First-principles data

* near-interface oxygen vacancy in a-La₂O₃/a-HfO₂, 1.2 Å into the amorphous HfO2 from interface 2, at a site bonded to 3 Hf + 1 La: HISS (remark: one site in one model; a metastable level in HSE06; the glass itself may hold the carrier; a lower structure may be missing; the same calculation in HSE06 missed its lab check) +2/+1 trap level above the valence band edge of amorphous La₂O₃ 4.66 eV
* near-interfacial O_i defect in an a-La₂O₃/a-SiO₂ stack, 3.2 Å into the amorphous La2O3 from interface 1, bonded to 4 La + 1 O at charge +2, bonded to 4 La at charge -2: DFT-r2SCAN (remark: one site in one model; a metastable level in HSE06; includes a wider rearrangement of the stack; the defect moves or rebonds away from this site; not converged with the cell's size; its depth differs with its charge; the same calculation in HSE06 missed its lab check) 0/-1 trap level above the valence band edge of amorphous La₂O₃ 1.17 eV, -1/-2 trap level above the valence band edge of amorphous La₂O₃ 0.38 eV